DFT results

Crystal	Symmetry	Theory	Result
RuNbP	#62	r²SCAN	mean Bader charge (Nb) 1.31 e; mean Bader charge (Ru) -0.40 e; mean Bader charge (P) -0.90 e
C3H5NO3	P21/c	r2SCAN+rVV10	mean Bader charge (C) 1.19 e; mean Bader charge (H) 0.30 e; mean Bader charge (O) -1.25 e; mean Bader charge (N) -1.32 e
GaPd6Ba2Si	#12	r²SCAN	mean Bader charge (Ba) 1.32 e; mean Bader charge (Pd) -0.60 e; mean Bader charge (Ga) 0.29 e; mean Bader charge (Si) 0.65 e
TiBi3K3S8	#166	r2SCAN+rVV10	mean Bader charge (K) 0.81 e; mean Bader charge (Bi) 1.39 e; mean Bader charge (Ti) 1.90 e; mean Bader charge (S) -1.06 e
Ba7Ir6O19	C2/m	r²SCAN	mean Bader charge (Ba) 1.62 e; mean Bader charge (Ir) 1.64 e; mean Bader charge (O) -1.11 e
Mn8NbZr3	#8	r²SCAN	mean Bader charge (Zr) 1.22 e; mean Bader charge (Nb) 0.41 e; mean Bader charge (Mn) -0.51 e
ZnAu8Pd2	#12	r²SCAN	mean Bader charge (Pd) 0.06 e; mean Bader charge (Au) -0.11 e; mean Bader charge (Zn) 0.74 e
In3CuMg4	#123	r²SCAN	mean Bader charge (Mg) 1.47 e; mean Bader charge (Cu) -1.93 e; mean Bader charge (In) -1.32 e
PdCu2Se4	#74	r²SCAN	mean Bader charge (Cu) 0.52 e; mean Bader charge (Pd) 0.33 e; mean Bader charge (Se) -0.34 e
CoMgCuF6	#15	r2SCAN+U	mean Bader charge (Cu) 1.45 e; mean Bader charge (Mg) 1.79 e; mean Bader charge (Co) 1.54 e; mean Bader charge (F) -0.80 e
SnGd2I2	#164	r2SCAN+rVV10	mean Bader charge (Gd) 1.62 e; mean Bader charge (Sn) -1.84 e; mean Bader charge (I) -0.70 e
In4MnZnSe8	#81	r2SCAN+rVV10	mean Bader charge (Zn) 0.81 e; mean Bader charge (Mn) 1.11 e; mean Bader charge (In) 1.12 e; mean Bader charge (Se) -0.80 e
Sc12Co5Sb	Immm	r²SCAN	mean Bader charge (Co) -2.24 e; mean Bader charge (Sb) -2.17 e
Pu2MgBr6	#12	r2SCAN+rVV10	mean Bader charge (Mg) 1.72 e; mean Bader charge (Pu) 1.39 e; mean Bader charge (Br) -0.75 e
C8H24La2O20P4	P-1	r2SCAN+rVV10	mean Bader charge (La) 2.33 e; mean Bader charge (H) 0.50 e; mean Bader charge (C) -0.35 e; mean Bader charge (P) 3.65 e; mean Bader charge (O) -1.42 e
SnHfSe4	#10	r2SCAN+rVV10	mean Bader charge (Hf) 2.11 e; mean Bader charge (Sn) 1.37 e; mean Bader charge (Se) -0.87 e
Zn15Rh2Sc2	#166	r²SCAN	mean Bader charge (Sc) 1.58 e; mean Bader charge (Rh) -0.79 e; mean Bader charge (Zn) -0.11 e
Sc5SnSi2	I4/mcm	r²SCAN	mean Bader charge (Sc) 1.32 e; mean Bader charge (Sn) -2.42 e; mean Bader charge (Si) -2.10 e
Zn4Au2Cu3	#12	r²SCAN	mean Bader charge (Cu) 0.06 e; mean Bader charge (Au) -0.81 e; mean Bader charge (Zn) 0.37 e
K2WO9P2	#15	r²SCAN	mean Bader charge (K) 0.90 e; mean Bader charge (W) 3.09 e; mean Bader charge (P) 3.87 e; mean Bader charge (O) -1.40 e
PdNb3Ta4	#123	r²SCAN	mean Bader charge (Ta) 0.21 e; mean Bader charge (Nb) 0.13 e; mean Bader charge (Pd) -1.23 e
ordered Cd0.5Zn0.5F2	#88	r²SCAN	mean Bader charge (Cd) 1.55 e; mean Bader charge (Zn) 1.50 e; mean Bader charge (F) -0.76 e
NiAgLi2Cl6	#1	r2SCAN+U	mean Bader charge (Li) 0.91 e; mean Bader charge (Ag) 0.85 e; mean Bader charge (Ni) 1.18 e; mean Bader charge (Cl) -0.64 e
Ac2Ti2O7	Cmc21	r²SCAN	mean Bader charge (Ac) 2.32 e; mean Bader charge (Ti) 2.30 e; mean Bader charge (O) -1.32 e
Li6Co2O7	P-1	r2SCAN+U	mean Bader charge (Li) 0.89 e; mean Bader charge (Co) 1.66 e; mean Bader charge (O) -1.24 e
TiMoAs	P-62m	r²SCAN	mean Bader charge (Ti) 1.33 e; mean Bader charge (Mo) -0.06 e; mean Bader charge (As) -1.27 e
AgCu2F6	P21/c	r2SCAN+U	mean Bader charge (Ag) 1.29 e; mean Bader charge (Cu) 1.45 e; mean Bader charge (F) -0.70 e
MnZr6Cl15	Im-3m	r2SCAN+rVV10	mean Bader charge (Mn) -1.80 e; mean Bader charge (Zr) 1.98 e; mean Bader charge (Cl) -0.67 e
Zn4MoNb	#216	r²SCAN	mean Bader charge (Nb) 0.90 e; mean Bader charge (Mo) 0.06 e; mean Bader charge (Zn) -0.24 e
W3La2O12	#15	r²SCAN	mean Bader charge (La) 2.31 e; mean Bader charge (W) 3.02 e; mean Bader charge (O) -1.14 e
TlRb4Br6	#128	r2SCAN+rVV10	mean Bader charge (Rb) 0.84 e; mean Bader charge (Tl) 0.76 e; mean Bader charge (Br) -0.69 e
SnGa2ZnSr	#44	r²SCAN	mean Bader charge (Sr) 1.39 e; mean Bader charge (Zn) -0.26 e; mean Bader charge (Ga) -0.38 e; mean Bader charge (Sn) -0.38 e